With r²SCAN on r²SCAN+rVV10 geometries, we obtain for a Sn atom (bonded to 4 N, and to N of the surface) of intact adsorbed Sn(NMe2)4 on amorphous Si$_{3}$N$_{4}$ slab terminated by NH$_{2}$ (4.3 nm⁻²) and NH (4.3 nm⁻²) (θ = 0.86 nm⁻²) (remark: one small patch, and a learned potential made the glass; the surface is metastable, as it has a lower form; partly dissociated, with a bond stretched by over 18%; a bond of the surface opens) a ground-state Bader charge of Sn of 2.11 e.
Calculations on a Sn atom (bonded to 4 Mo of the surface) of reacted SnCl4 (split into Sn (on Mo) and 4 × Cl (on Mo)) on Mo(110) (clean surface) (θ = 0.89 nm⁻²) with r²SCAN on r²SCAN+rVV10 geometries (remark: other products may be lower) yield a ground-state Bader charge of Sn of 0.00 e, a Sn Bader charge (core-hole state, incl. hole charge) of -0.27 e and a ΔN$_{Bader}$ of the adsorbate (core-hole state minus ground state, overestimates charge transfer) of 1.25.
With r²SCAN+rVV10, we obtain for Sn/h-BN free-standing monolayer with a pentagon-heptagon grain boundary, tilt angle 21.8°, homoelemental B-B bonds (one Sn atom) (adatom binding site reached from the lower side) a Bader charge of Sn of 0.14 e, a Hirshfeld magnetic moment of Sn of 1.49 μB, a total spin moment of the cell of 2 μB, a nearest-neighbor Sn–N distance of 2.55 Å and a nearest-neighbor Sn–B distance of 2.84 Å.
With r²SCAN, we obtain for Sn on Hf's site next to interstitial O in monoclinic HfO2 (P21/c) (charge -2, atom: Sn with 7 O at 2.03 to 2.32 Å, part of the defect) a ground-state Bader charge of Sn of 2.53 e.
Calculations on a defect pair of nitrogen at the oxygen position and tin at the silicon position (N$_\text{O}$–Sn$_\text{Si}$) in α-quartz O$_{2}$Si (charge -1, atom: Sn with 1 N at 1.90 Å and 3 O at 1.95 to 1.97 Å, part of the defect) with r²SCAN yield a ground-state Bader charge of Sn of 2.34 e.
Calculations on Sn_i in amorphous SiO$_{2}$ (charge +1 e, most stable site in each amorphous cell, cell-averaged) with r²SCAN (remark: a learned potential made the glass) yield a Bader charge of Sn of 0.87 e and a total spin moment of the cell of 1 μB.
Calculations on a Sn atom (in C6H20N3Sn, which has no bond to the surface; bonded to 3 N) of reacted Sn(NMe2)4 (split into C6H20N3Sn (with H2 from the slab, with no bond to the surface) and C2H7N (with H from the slab, with no bond to the surface)) on O-terminated TiN(111) (1 ML of O on the sites of the next N layer, with H on one third of the O atoms) (θ = 1.08 nm⁻²) with r²SCAN on r²SCAN+rVV10 geometries (remark: an idealized termination; other products may be lower; the hole is probably overscreened in this small cell; a charge-transfer final state, so the main line may lie higher) yield a Sn Bader charge (core-hole state, incl. hole charge) of 1.41 e and a ΔN$_{Bader}$ of the adsorbate (core-hole state minus ground state, overestimates charge transfer) of 0.60.
With r²SCAN (VASP), we obtain for Sn on As's site at the antiphase boundary on (110) in cubic AsGa (F$\bar{4}$3m) (after shear displacement parallel to the boundary plane, starting from the ideal structure, defect charge q = -1) a QTAIM charge of Sn in the site adjacent to the fault plane of 0.1 e, a minimum Sn–Ga separation for the site nearest the fault plane of 2.551 Å, a distance of the Sn atom from its nominal position when occupying the site nearest the fault plane of 0.02 Å, a Bader charge on Sn in the bulk-like region far from the fault of -0.1 e, a smallest tin–gallium separation well away from the fault of 2.529 Å and a Sn off-site displacement (far from the fault plane) of 0.00 Å.